First-principles data

With transition-state theory on ωB97M-V//r²SCAN+rVV10, we obtain for the reaction O-H* + InMe3 → O-InMe2* + CH4 (InMe3 = trimethylindium) on amorphous HfO$_{2}$ with 6.7 OH/nm² (1.19 nm² supercell, gas pressure 10 Pa) (remark: not checked against measurements; one patch of a glass that a learned potential made) an E$_{a}$ for desorption of the gaseous product (Arrhenius, 250 °C) of 0.01 eV and a common logarithm of k$_{des}$ in s⁻¹ for the volatile product at 250 °C of 12.8.
With transition-state theory on rev-vdW-DF2//r²SCAN+rVV10, we obtain for the reaction O-H* + Ru(EtCp)(NC4H4) → O-Ru(EtCp)* + pyrrole (Ru(EtCp)(NC4H4) = (ethylcyclopentadienyl)(pyrrolyl)ruthenium) at a full inhibitor layer of bis(dimethylamino)dimethylsilane (bound by SiMe2(NMe2)2 + H* → SiC4H12N* + C2H7N; 0.7 per nm²) on methylated a-SiO$_{2}$ (SiOCH model) with 2.8 Si-CH$_{3}$ and 1.4 OH per nm² (1.45 nm² supercell, gas pressure 10 Pa) (remark: not checked against measurements; one patch of a glass that a learned potential made; the slab may have a lower form; with estimated vibrations) an E$_{a}$ for desorption of the gaseous product (Arrhenius, 250 °C) of 0.69 eV and a common logarithm of k$_{des}$ in s⁻¹ for the volatile product at 250 °C of 10.8.
With transition-state theory on rev-vdW-DF2//r²SCAN+rVV10, we obtain for the reaction O-H* + Hf(OiPr)4 → O-Hf(OiPr)3* + iPrOH (Hf(OiPr)4 = tetraisopropoxohafnium) on Cu$_{2}$O(100) with 5.6 bridging OH per 100 Å² (model for the native oxide on copper) (1.43 nm² supercell, gas pressure 10 Pa) (remark: not checked against measurements) an E$_{a}$ for desorption of the gaseous product (Arrhenius, 250 °C) of 0.52 eV and a common logarithm of k$_{des}$ in s⁻¹ for the volatile product at 250 °C of 13.0.
Calculations on the reaction NH2* + phenol → OPh* + NH3 on a-Si$_{3}$N$_{4}$ with 4.3 NH$_{2}$/nm² and 4.3 NH/nm² (1.16 nm² supercell, gas pressure 10 Pa) with transition-state theory on HSE06-D3(BJ)//r²SCAN+rVV10 (remark: not checked against measurements; its edge-sharing tetrahedra may be unusually reactive; one patch of a glass that a learned potential made; the slab has a lower form; with estimated vibrations) yield an E$_{a}$ for desorption of the gaseous product (Arrhenius, 250 °C) of 0.48 eV and a common logarithm of k$_{des}$ in s⁻¹ for the volatile product at 250 °C of 11.6.
Calculations on the reaction O-H* + SiH2Cl2 → O-SiH2Cl* + HCl on amorphous Al2O3 with 7.2 OH per nm² (1.11 nm² cell, gas at 10 Pa) with transition-state theory on HSE06-D3(BJ)//r²SCAN+rVV10 (remark: not checked against measurements; one patch of a glass that a learned potential made; other bonds change too; the slab has a lower form) yield an E$_{a}$ for desorption of the gaseous product (Arrhenius, 250 °C) of 0.40 eV and a common logarithm of k$_{des}$ in s⁻¹ for the volatile product at 250 °C of 11.2.
Calculations on the reaction [C6H5N]H* + SiH3(NiPr2) → [C6H5N]SiH3* + HNiPr2 (SiH3(NiPr2) = (diisopropylamino)silane) at a full inhibitor layer of aniline (bound by aniline → C6H6N* + ½ H2; 5.4 per nm²), less one molecule per cell, on pristine Cu(111) (1.48 nm² supercell, gas pressure 10 Pa) with transition-state theory on r²SCAN+rVV10 (remark: not checked against measurements; other bonds change too; with estimated vibrations) yield an E$_{a}$ for desorption of the gaseous product (Arrhenius, 250 °C) of 0.42 eV, a log10 A (s⁻¹) for desorption of the gaseous product at 250 °C of 16.4 and a common logarithm of k$_{des}$ in s⁻¹ for the volatile product at 250 °C of 12.4.
With transition-state theory on HSE06-D3(BJ)//r²SCAN+rVV10, we obtain for the reaction O-H* + Mo(NtBu)2(NMe2)2 → O-Mo(NtBu)2(NMe2)* + HNMe2 (Mo(NtBu)2(NMe2)2 = bis(tert-butylimido)bis(dimethylamido)molybdenum) on amorphous WO$_{3}$ with an OH density of 4.1 nm⁻², as a model of native W oxide (1.46 nm² supercell, gas pressure 10 Pa) (remark: not checked against measurements; a structure isn't fully relaxed; an upper limit; one patch of a glass that a learned potential made; other bonds change too; the product isn't quite the equation's) an E$_{a}$ for desorption of the gaseous product (Arrhenius, 250 °C) of 1.17 eV and a common logarithm of k$_{des}$ in s⁻¹ for the volatile product at 250 °C of 8.6.
Calculations on the reaction C5H13O3Si* + H* → C5H14O3Si at a full inhibitor layer of trimethoxy(propyl)silane (bound by Si(nPr)(OMe)3 + H* → SiC5H13O2* + CH4O; 1.6 per nm²) on amorphous Ta$_{2}$O$_{5}$ with 4.7 OH/nm² (simulation cell cross-section 1.27 nm²) with transition-state theory on r²SCAN+rVV10 (remark: this method missed its lab check on layers' densities and losses; one patch of a glass that a learned potential made; other bonds change too; the slab has a lower form) yield an E$_{a}$ for desorption of the gaseous product (Arrhenius, 250 °C) of 1.74 eV, a log10 A (s⁻¹) for desorption of the gaseous product at 250 °C of 21.2 and a common logarithm of k$_{des}$ in s⁻¹ for the volatile product at 250 °C of 4.4.